Crystal	Symmetry	System	Functional	Remark	Result
tetragonal ordered Zn₀.₅Cd₀.₅O	P4/mmm, tetragonal	(110) facet, thickness t = 9.2 Å	DFT (PBE)	-	density of states within about 0.2 eV of the Fermi level 0.047 states/eV per atom
InSb	P3m1	neutral In-on-Sb antisite, 36-atom cell, In-rich	SevenNet-0 (machine-learned potential)	-	formation energy 0.53 eV
tetragonal ordered PbZr₀.₅Ti₀.₅O₃	P4mm, tetragonal	Al incorporated on the Pb sublattice, on 1 of 6 sublattice sites	DFT (r2SCAN)	-	net spin moment of the cell 1 μB; largest spin moment on one atom 0.271 μB
AuCu	-	(110) film, ca. 10 Å thick, outermost gold exchanged for titanium	DFT (PBEsol)	doubtful	density of states within about 0.2 eV of the Fermi level 1.014 states/eV per atom
WSSe	-	Sb incorporated on the S sublattice in a sheet, on 1 of 12 sublattice sites	revPBE	doubtful: the moment doesn't fit the electron count, so bands are partly filled on this k-mesh	net spin moment of the cell 0.579 μB; largest spin moment on one atom 0.062 μB
triclinic Si₂GeN₄	P1, triclinic	neutral Ge interstitial, 28-site supercell	DFT (PBEsol)	-	theoretical widest gap near the Fermi level 1.967 eV; theoretical gap between filled and empty levels 0.948 eV
monoclinic Mg₃ZnCd₂Te₆	Cm, monoclinic	-	DFT (PBEsol)	-	formation energy -0.60 eV/atom
Al₂PbGeI₂	-	In incorporated on the Ge sublattice in a sheet, on 1 of 4 sublattice sites	DFT (PBE)	doubtful	substitution energy 0.06 eV
LiRuGa2	Fm-3m	(110) surface, 10.7 Å film	DFT (r2SCAN)	doubtful: it includes the strain energy of another functional's geometry	surface energy 1.09 J/m2
rhombohedral MgPtO₂	R-3m, rhombohedral	neutral Pt-on-Mg antisite defect, 28-site supercell	optB88-vdW	-	density of states within about 0.4 eV of the Fermi level 0.633 states/eV per atom
orthorhombic K₃TaNb₂O₉	Amm2, orthorhombic	-	DFT (r2SCAN)	-	volume 12.9 Å³/atom
Ga2AlSb3	P3m1	(11-20) surface, 4.3 Å film	PBEsol+D3(BJ)	-	theoretical smallest direct gap 1.405 eV